DFT results

| crystal | system | theory | remark | result |
|---|---|---|---|---|
| a-In–Ga–Zn–O with cation ratio In:Ga:Zn = 2:1:2 | O atom (neighbours Ga at 1.96 Å (which has 5 O), Zn at 2.10 Å (5 O), In at 2.13 Å (5 O), Ga at 2.20 Å (4 O); 1.94 Å from the defect) at an O vacancy (charge +1; the missing O was bonded to 1 In and 2 Ga; nearest metals Ga at 1.7 Å, Ga at 1.9 Å, In at 2.6 Å, Ga at 3.1 Å and Zn at 3.4 Å) | HSE06 on r²SCAN geometries | a learned potential made the glass; this form is never the stable one in HSE06 | s-channel spin population in the atom's projector augmented-wave sphere 0.005 electrons; p-projected spin density integrated over the atomic PAW sphere 0.048 electrons |
| low-density a-InGaZnO4 (ρ = 4.75 g/cm³) | In atom (neighbours O at 2.08, 2.13 and 2.15 Å; H at 2.19 Å; nearest metal Zn at 3.00 Å; 1.81 Å from the defect) with the most spin in its sphere at an O vacancy holding one H (charge 0; as H on metal; the missing O was bonded to 1 In, 1 Ga and 1 Zn; nearest metals In at 1.8 Å, Zn at 2.0 Å, Ga at 2.3 Å, In at 3.7 Å and Zn at 4.1 Å) | HSE06 on r²SCAN geometries | a learned potential made the glass; this form is never the stable one in HSE06 | s-channel spin population in the atom's projector augmented-wave sphere 0.163 electrons; p-projected spin density integrated over the atomic PAW sphere 0.068 electrons; d component of the site-projected spin magnetisation (PAW sphere) 0.004 electrons |
| amorphous In-Ga-Zn oxide (In:Ga:Zn = 2:1:1) | In atom (neighbours O at 2.10, 2.12, 2.15, 2.30 and 2.44 Å; nearest metal Ga at 3.16 Å; 4.57 Å from the defect) at an O vacancy (charge +1; the missing O was bonded to 1 In, 1 Ga and 1 Zn; nearest metals Ga at 1.7 Å, In at 1.9 Å, Zn at 2.0 Å, Ga at 3.2 Å and Zn at 3.5 Å) | r2SCAN | a learned potential made the glass; this form is never the stable one in HSE06 | s-channel spin population in the atom's projector augmented-wave sphere 0.005 electrons; p-projected spin density integrated over the atomic PAW sphere 0.005 electrons; d component of the site-projected spin magnetisation (PAW sphere) 0.002 electrons |
| amorphous Ga-Zn oxide (Ga:Zn = 1:1) | H atom (neighbours Ga at 1.70 Å (which has 3 O), Ga at 1.75 Å (2 O); nearest O at 2.72 and 2.80 Å) at an O vacancy holding one H (charge 0; as H on metal; the missing O was bonded to 2 Ga and 1 Zn; nearest metals Ga at 1.6 Å, Ga at 1.9 Å, Zn at 2.5 Å, Zn at 3.0 Å and Zn at 3.3 Å) | r2SCAN | a learned potential made the glass; this form is never the stable one in HSE06 | s-channel spin population in the atom's projector augmented-wave sphere 0.030 electrons |
| a-In–Ga–Zn–O with cation ratio In:Ga:Zn = 3:2:1 | O atom (neighbours Ga at 1.90 Å (which has 3 O), Ga at 1.90 Å (4 O), In at 2.18 Å (5 O), In at 2.53 Å (6 O); 3.23 Å from the defect) at an O vacancy holding one H (charge 0; as H on metal; the missing O was bonded to 1 Ga and 3 Zn; nearest metals Zn at 1.7 Å, Ga at 1.8 Å, Zn at 2.0 Å, In at 3.2 Å and Ga at 3.5 Å) | HSE06 on r²SCAN geometries | a learned potential made the glass; this form is never the stable one in HSE06 | s-channel spin population in the atom's projector augmented-wave sphere 0.004 electrons; p-projected spin density integrated over the atomic PAW sphere 0.061 electrons |
| a-In–Ga–Zn–O with cation ratio In:Ga:Zn = 1:3:2 | O atom (neighbours Ga at 1.86 Å (which has 4 O), Ga at 2.14 Å (5 O), In at 2.25 Å (4 O), In at 2.52 Å (4 O); 2.91 Å from the defect) at an O vacancy (charge +1; the missing O was bonded to 2 In, 1 Ga and 1 Zn; nearest metals In at 2.0 Å, In at 2.0 Å, Ga at 2.2 Å, Zn at 2.5 Å and Zn at 3.6 Å) | HSE06 on r²SCAN geometries | a learned potential made the glass; this form is never the stable one in HSE06 | s-channel spin population in the atom's projector augmented-wave sphere 0.018 electrons; p-projected spin density integrated over the atomic PAW sphere 0.062 electrons |
| In-Zn-O in the amorphous phase (In:Zn at. ratio 1:1) | Zn atom (neighbours O at 1.90, 1.98 and 2.00 Å; nearest metal Zn at 2.80 Å; 1.91 Å from the defect) at an O vacancy (charge +1; the missing O was bonded to 1 In and 2 Zn; nearest metals Zn at 1.7 Å, Zn at 1.9 Å, In at 2.4 Å, In at 3.4 Å and Zn at 3.6 Å) | HSE06 on r²SCAN geometries | a learned potential made the glass; it may ionize in a larger cell; this form is never the stable one in HSE06 | s-channel spin population in the atom's projector augmented-wave sphere 0.042 electrons; p-projected spin density integrated over the atomic PAW sphere 0.047 electrons; d component of the site-projected spin magnetisation (PAW sphere) 0.007 electrons |
| a-In–Ga–Zn–O with cation ratio In:Ga:Zn = 1:2:1 | Zn atom (neighbours O at 1.84, 1.92 and 1.93 Å; nearest metal Ga at 3.06 Å; 2.03 Å from the defect) at an O vacancy (charge +1; the missing O was bonded to 1 In, 1 Ga and 1 Zn; nearest metals Ga at 1.9 Å, Zn at 2.0 Å, In at 2.9 Å, Ga at 3.1 Å and Ga at 3.2 Å) | HSE06 on r²SCAN geometries | a learned potential made the glass; this form is never the stable one in HSE06 | s-channel spin population in the atom's projector augmented-wave sphere 0.011 electrons; p-projected spin density integrated over the atomic PAW sphere 0.025 electrons; d component of the site-projected spin magnetisation (PAW sphere) 0.012 electrons |
| amorphous In2O3 | In atom (neighbours O at 2.09, 2.11, 2.16, 2.17 and 2.24 Å; nearest metal In at 3.06 Å; 2.25 Å from the defect) at an O vacancy (charge +1; the missing O was bonded to 4 In; nearest metals In at 2.0 Å, In at 2.3 Å, In at 2.4 Å, In at 2.8 Å and In at 4.0 Å) | LAK on r²SCAN geometries | a learned potential made the glass; it may ionize in a larger cell; this form is never the stable one in HSE06 | s-channel spin population in the atom's projector augmented-wave sphere 0.008 electrons; p-projected spin density integrated over the atomic PAW sphere 0.015 electrons; d component of the site-projected spin magnetisation (PAW sphere) 0.011 electrons |
| Ga2O3 in the amorphous phase | O atom (neighbours Ga at 1.91 Å (which has 4 O), Ga at 1.94 Å (5 O), Ga at 1.96 Å (4 O); 2.39 Å from the defect) at an O vacancy (charge +1; the missing O was bonded to 2 Ga; nearest metals Ga at 1.7 Å, Ga at 1.9 Å, Ga at 3.0 Å, Ga at 3.5 Å and Ga at 3.6 Å) | r2SCAN | a learned potential made the glass; this form is never the stable one in HSE06 | s-channel spin population in the atom's projector augmented-wave sphere 0.004 electrons; p-projected spin density integrated over the atomic PAW sphere 0.067 electrons |
| In-Ga-O in the amorphous phase (In:Ga at. ratio 2:1) | In atom (neighbours O at 2.08, 2.17, 2.20 and 2.21 Å; nearest metal In at 3.11 Å; 1.81 Å from the defect) with the most spin in its sphere at an O vacancy (charge +1; the missing O was bonded to 2 In and 2 Ga; nearest metals In at 1.8 Å, Ga at 2.0 Å, In at 2.3 Å, Ga at 2.8 Å and Ga at 3.4 Å) | r2SCAN | a learned potential made the glass; it may ionize in a larger cell; this form is never the stable one in HSE06 | s-channel spin population in the atom's projector augmented-wave sphere 0.091 electrons; p-projected spin density integrated over the atomic PAW sphere 0.064 electrons; d component of the site-projected spin magnetisation (PAW sphere) 0.004 electrons |
| amorphous In-Ga-Zn oxide (In:Ga:Zn = 2:3:1) | O atom (neighbours Ga at 1.84 Å (which has 4 O), Ga at 1.85 Å (4 O), In at 2.16 Å (4 O); 2.43 Å from the defect) at an O vacancy (charge +1; the missing O was bonded to 2 In and 1 Ga; nearest metals In at 2.3 Å, In at 2.4 Å, Ga at 2.9 Å, In at 3.0 Å and Zn at 3.4 Å) | LAK on r²SCAN geometries | a learned potential made the glass; it may ionize in a larger cell; this form is never the stable one in HSE06 | s-channel spin population in the atom's projector augmented-wave sphere 0.013 electrons; p-projected spin density integrated over the atomic PAW sphere 0.040 electrons |
| In-Zn-O in the amorphous phase (In:Zn at. ratio 1:5) | Zn atom (neighbours O at 1.90 and 1.93 Å; nearest metal Zn at 2.69 Å; 2.02 Å from the defect) at an O vacancy (charge +1; the missing O was bonded to 1 In and 4 Zn; nearest metals Zn at 2.0 Å, Zn at 2.0 Å, Zn at 2.0 Å, In at 2.5 Å and Zn at 2.7 Å) | LAK on r²SCAN geometries | a learned potential made the glass; it may ionize in a larger cell; this form is never the stable one in HSE06 | s-channel spin population in the atom's projector augmented-wave sphere 0.028 electrons; p-projected spin density integrated over the atomic PAW sphere 0.030 electrons; d component of the site-projected spin magnetisation (PAW sphere) 0.011 electrons |
| amorphous Ga-Zn oxide (Ga:Zn = 1:5) | Zn atom (neighbours O at 1.94, 1.95, 1.98 and 1.99 Å; nearest metal Ga at 3.03 Å; 4.55 Å from the defect) at an O vacancy (charge +1; the missing O was bonded to 1 Ga and 2 Zn; nearest metals Ga at 1.8 Å, Zn at 2.0 Å, Zn at 2.7 Å, Zn at 2.8 Å and Zn at 2.8 Å) | LAK on r²SCAN geometries | a learned potential made the glass; this form is never the stable one in HSE06 | s-channel spin population in the atom's projector augmented-wave sphere 0.002 electrons; p-projected spin density integrated over the atomic PAW sphere 0.001 electrons; d component of the site-projected spin magnetisation (PAW sphere) 0.002 electrons |
| amorphous In-Ga-Zn oxide (In:Ga:Zn = 2:2:1) | O atom (neighbours Ga at 1.83 Å (which has 4 O), In at 2.20 Å (6 O), In at 2.27 Å (6 O); H at 2.10 Å; 2.1 Å from the defect) at interstitial H (charge 0; as H on metal; nearest metals In at 2.3 Å, Ga at 2.3 Å, In at 2.4 Å, Ga at 2.4 Å and Ga at 2.9 Å) | r2SCAN | a learned potential made the glass; this form is never the stable one in HSE06 | s-channel spin population in the atom's projector augmented-wave sphere 0.008 electrons; p-projected spin density integrated over the atomic PAW sphere 0.106 electrons |
| a-In–Ga–Zn–O with cation ratio In:Ga:Zn = 5:1:6 | In atom (neighbours O at 2.11, 2.14, 2.16, 2.20, 2.26 and 2.28 Å; nearest metal Zn at 2.90 Å; 5.02 Å from the defect) at an O vacancy (charge +1; the missing O was bonded to 1 In, 1 Ga and 1 Zn; nearest metals Zn at 1.7 Å, Ga at 1.9 Å, In at 2.7 Å, Zn at 3.3 Å and Zn at 3.3 Å) | HSE06 on r²SCAN geometries | a learned potential made the glass; it may ionize in a larger cell; this form is never the stable one in HSE06 | s-channel spin population in the atom's projector augmented-wave sphere 0.003 electrons; p-projected spin density integrated over the atomic PAW sphere 0.003 electrons; d component of the site-projected spin magnetisation (PAW sphere) 0.001 electrons |
| a-In–Ga–Zn–O with cation ratio In:Ga:Zn = 1:4:1 | O atom (neighbours Ga at 1.81 Å (which has 4 O), Zn at 1.92 Å (4 O), Zn at 1.98 Å (5 O); 2.43 Å from the defect) at interstitial H (charge 0; as H on metal; nearest metals Zn at 1.7 Å, Zn at 1.8 Å, Ga at 2.9 Å, Ga at 3.0 Å and In at 3.1 Å) | LAK on r²SCAN geometries | a learned potential made the glass; the structure isn't a minimum in HSE06; this form is never the stable one in HSE06 | s-channel spin population in the atom's projector augmented-wave sphere 0.005 electrons; p-projected spin density integrated over the atomic PAW sphere 0.116 electrons |
| In-Ga-O in the amorphous phase (In:Ga at. ratio 1:5) | O atom (neighbours Ga at 1.85 Å (which has 4 O), Ga at 1.90 Å (4 O), Ga at 1.96 Å (5 O); 2.46 Å from the defect) at an O vacancy holding two H (charge +1; as two H on metals; the missing O was bonded to 1 In and 3 Ga; nearest metals Ga at 2.1 Å, Ga at 2.3 Å, In at 2.3 Å, Ga at 2.9 Å and In at 3.6 Å) | LAK on r²SCAN geometries | a learned potential made the glass; the structure isn't a minimum in HSE06; this form is never the stable one in HSE06 | s-channel spin population in the atom's projector augmented-wave sphere 0.003 electrons; p-projected spin density integrated over the atomic PAW sphere 0.071 electrons |
| a-In–Ga–Zn–O with cation ratio In:Ga:Zn = 1:3:6 | O atom (neighbours Ga at 1.86 Å (which has 4 O), Ga at 1.91 Å (3 O), Zn at 1.92 Å (4 O); 3.08 Å from the defect) at an O vacancy holding one H (charge 0; as H on metal; the missing O was bonded to 1 Ga and 3 Zn; nearest metals Ga at 1.8 Å, Zn at 1.9 Å, Zn at 2.4 Å, Zn at 2.7 Å and Ga at 2.9 Å) | HSE06 on r²SCAN geometries | a learned potential made the glass; it may ionize in a larger cell; this form is never the stable one in HSE06 | s-channel spin population in the atom's projector augmented-wave sphere 0.014 electrons; p-projected spin density integrated over the atomic PAW sphere 0.064 electrons |
| In-Ga-O in the amorphous phase (In:Ga at. ratio 1:2) | In atom (neighbours O at 2.09, 2.12, 2.17, 2.22 and 2.31 Å; nearest metal Ga at 3.18 Å; 4.7 Å from the defect) at an O vacancy (charge +1; the missing O was bonded to 3 Ga; nearest metals Ga at 2.0 Å, Ga at 2.1 Å, Ga at 2.4 Å, Ga at 2.8 Å and Ga at 3.3 Å) | LAK on r²SCAN geometries | a learned potential made the glass; this form is never the stable one in HSE06 | s-channel spin population in the atom's projector augmented-wave sphere 0.004 electrons; p-projected spin density integrated over the atomic PAW sphere 0.001 electrons; d component of the site-projected spin magnetisation (PAW sphere) 0.001 electrons |
| a-In–Ga–Zn–O with cation ratio In:Ga:Zn = 1:1:2 | O atom (neighbours Zn at 1.95 Å (which has 4 O), In at 2.18 Å (4 O), In at 2.19 Å (6 O), In at 2.23 Å (5 O); 2.85 Å from the defect) at an O vacancy (charge +1; the missing O was bonded to 2 In and 2 Zn; nearest metals Zn at 1.9 Å, In at 2.0 Å, In at 2.5 Å, Zn at 3.0 Å and Ga at 3.4 Å) | r2SCAN | a learned potential made the glass; this form is never the stable one in HSE06 | s-channel spin population in the atom's projector augmented-wave sphere 0.006 electrons; p-projected spin density integrated over the atomic PAW sphere 0.049 electrons |
| amorphous In-Zn oxide (In:Zn = 1:3) | Zn atom (neighbours O at 1.96, 1.96, 2.14, 2.25 and 2.45 Å; H at 2.00 Å; nearest metal Zn at 2.74 Å; 2.0 Å from the defect) at interstitial H (charge 0; as H on metal; nearest metals Zn at 1.7 Å, Zn at 2.0 Å, Zn at 2.2 Å, Zn at 2.7 Å and Zn at 2.8 Å) | HSE06 on r²SCAN geometries | a learned potential made the glass; the structure isn't a minimum in HSE06; this form is never the stable one in HSE06 | s-channel spin population in the atom's projector augmented-wave sphere -0.006 electrons; p-projected spin density integrated over the atomic PAW sphere -0.001 electrons; d component of the site-projected spin magnetisation (PAW sphere) 0.014 electrons |
| a-In–Ga–Zn–O with cation ratio In:Ga:Zn = 2:1:3 | Ga atom (neighbours O at 1.81, 1.84 and 1.86 Å; nearest metal Zn at 2.86 Å; 3.67 Å from the defect) with the most spin in its sphere at an O vacancy holding one H (charge 0; as H on metal; the missing O was bonded to 1 In and 3 Zn; nearest metals Zn at 1.9 Å, Zn at 2.2 Å, In at 2.2 Å, Zn at 2.4 Å and Zn at 3.2 Å) | HSE06 on r²SCAN geometries | a learned potential made the glass; it may ionize in a larger cell; this form is never the stable one in HSE06 | s-channel spin population in the atom's projector augmented-wave sphere 0.084 electrons; p-projected spin density integrated over the atomic PAW sphere 0.093 electrons; d component of the site-projected spin magnetisation (PAW sphere) 0.018 electrons |
| Ga-Zn-O in the amorphous phase (Ga:Zn at. ratio 5:1) | O atom (neighbours Ga at 1.86 Å (which has 4 O), Ga at 1.95 Å (4 O), Ga at 2.02 Å (4 O); 2.91 Å from the defect) at an O vacancy (charge +1; the missing O was bonded to 2 Ga and 1 Zn; nearest metals Ga at 1.8 Å, Ga at 2.1 Å, Zn at 2.4 Å, Ga at 2.8 Å and Ga at 3.2 Å) | HSE06 on r²SCAN geometries | a learned potential made the glass; this form is never the stable one in HSE06 | s-channel spin population in the atom's projector augmented-wave sphere 0.016 electrons; p-projected spin density integrated over the atomic PAW sphere 0.038 electrons |
| In-Zn-O in the amorphous phase (In:Zn at. ratio 2:1) | H atom (neighbours Zn at 1.75 Å (which has 4 O), In at 2.12 Å (5 O); nearest O at 2.40 and 2.56 Å) with the most spin in its sphere at interstitial H (charge 0; as H on metal; nearest metals Zn at 1.7 Å, In at 2.1 Å, Zn at 3.0 Å, Zn at 3.3 Å and In at 3.4 Å) | HSE06 on r²SCAN geometries | a learned potential made the glass; the structure isn't a minimum in HSE06; this form is never the stable one in HSE06 | s-channel spin population in the atom's projector augmented-wave sphere 0.229 electrons |
| amorphous In-Ga-Zn oxide (In:Ga:Zn = 3:1:1) | In atom (neighbours O at 2.04, 2.06 and 2.12 Å; H at 2.29 Å; nearest metal In at 3.23 Å; 2.07 Å from the defect) with the most spin in its sphere at an O vacancy holding one H (charge 0; as H on metal; the missing O was bonded to 4 In; nearest metals In at 2.1 Å, In at 2.1 Å, In at 2.6 Å, In at 2.6 Å and In at 2.9 Å) | LAK on r²SCAN geometries | a learned potential made the glass; it may ionize in a larger cell; this form is never the stable one in HSE06 | s-channel spin population in the atom's projector augmented-wave sphere 0.147 electrons; p-projected spin density integrated over the atomic PAW sphere 0.103 electrons; d component of the site-projected spin magnetisation (PAW sphere) -0.002 electrons |
| In-Zn-O in the amorphous phase (In:Zn at. ratio 1:2) | In atom (neighbours O at 2.08, 2.13, 2.14 and 2.19 Å; nearest metal Zn at 3.09 Å; 1.88 Å from the defect) at an O vacancy (charge +1; the missing O was bonded to 4 In; nearest metals In at 1.9 Å, In at 2.1 Å, In at 2.5 Å, Zn at 2.9 Å and In at 2.9 Å) | LAK on r²SCAN geometries | a learned potential made the glass; it may ionize in a larger cell; this form is never the stable one in HSE06 | s-channel spin population in the atom's projector augmented-wave sphere 0.030 electrons; p-projected spin density integrated over the atomic PAW sphere 0.021 electrons; d component of the site-projected spin magnetisation (PAW sphere) 0.010 electrons |
| amorphous In-Ga oxide (In:Ga = 1:1) | In atom (neighbours O at 2.12, 2.14, 2.22, 2.26, 2.29 and 2.40 Å; nearest metal In at 3.08 Å; 4.91 Å from the defect) at an O vacancy (charge +1; the missing O was bonded to 1 In and 2 Ga; nearest metals Ga at 1.7 Å, Ga at 1.8 Å, In at 2.5 Å, In at 3.5 Å and In at 3.8 Å) | LAK on r²SCAN geometries | a learned potential made the glass; this form is never the stable one in HSE06 | s-channel spin population in the atom's projector augmented-wave sphere 0.005 electrons; p-projected spin density integrated over the atomic PAW sphere 0.002 electrons; d component of the site-projected spin magnetisation (PAW sphere) 0.000 electrons |
| Ga-Zn-O in the amorphous phase (Ga:Zn at. ratio 1:2) | Ga atom (neighbours O at 1.79, 1.81, 1.85 and 1.91 Å; nearest metal Zn at 2.78 Å; 3.56 Å from the defect) at an O vacancy (charge +1; the missing O was bonded to 2 Ga and 2 Zn; nearest metals Ga at 1.7 Å, Zn at 2.4 Å, Zn at 2.7 Å, Ga at 2.9 Å and Zn at 3.3 Å) | LAK on r²SCAN geometries | a learned potential made the glass; it may ionize in a larger cell; this form is never the stable one in HSE06 | s-channel spin population in the atom's projector augmented-wave sphere 0.001 electrons; p-projected spin density integrated over the atomic PAW sphere 0.001 electrons; d component of the site-projected spin magnetisation (PAW sphere) 0.001 electrons |